First-principles data

1. α-cristobalite SiO2(101) slab with single (Q3) silanols at a coverage of 4.9 nm⁻², Si atom (in C3H10NOSi; bonded to O, N and C, and to O of the surface) of the adsorbed product of the step O-SiMe2(NMe2)* + H2O → O-SiMe(NMe2)(OH)* + CH4 (earlier: SiMe2(NMe2)2 binds at O-H and loses NMe2 as HNMe2), surface coverage 0.61 nm⁻²: r2SCAN+rVV10 (remark: the product may have lower forms) bond length Si-O 1.65 Å, bond length Si-N 1.73 Å, bond length Si-C 1.84 Å, bond length Si-O (to the surface) 1.62 Å, height above the adsorbate-free surface's top heavy atom 1.4 Å